DFT results

| Formula | Symmetry | System | Method | Remark | Result |
|---|---|---|---|---|---|
| hexagonal C₃Ge₃Sn₂ | P6̄m2 | - | rev-vdW-DF2 | - | average DOS within approximately ±0.2 eV of the Fermi level 0.390 states/eV per atom |
| Nb4W5 | I4/mmm | +3.6% uniaxial strain along [110] | HSE03 | - | average DOS within approximately ±0.2 eV of the Fermi level 0.529 states/eV per atom |
| orthorhombic Cu₂HgPbS₂Te₂ | Fmm2 | on the lattice of Cu2HgGeS2Te2 | SG4 | - | average DOS within approximately ±0.2 eV of the Fermi level 0.212 states/eV per atom |
| tetragonal AgPt₆Sc | P4/mmm | +1.6% biaxial strain in the (001) plane | LDA | - | average DOS within approximately ±0.2 eV of the Fermi level 0.994 states/eV per atom; strain energy Es 7.051 meV/atom; average in-plane stress (tensile positive) 4.337 GPa |
| V2TaC2 | C2/c | - | WC | - | average DOS within approximately ±0.2 eV of the Fermi level 0.556 states/eV per atom |
| tetragonal C₃Si₅ | P4̄m2 | - | TPSS | doubtful: the k-mesh, or the interpolation on it, may be too coarse | average DOS within approximately ±0.2 eV of the Fermi level 0.234 states/eV per atom |
| WCo2Ni | P4/mmm | - | r²SCAN | doubtful: the average over energy may be far from the value at the Fermi level itself, and can even change the other way | average DOS within approximately ±0.2 eV of the Fermi level 0.491 states/eV per atom |
| Ni5FeCo4 | P4/mmm | on the lattice of Mn5FeCo4 | WC | - | average DOS within approximately ±0.2 eV of the Fermi level 1.756 states/eV per atom; spin polarisation of the electronic states near the Fermi level -78.11 %; maximum atom-resolved spin moment 2.781 μB |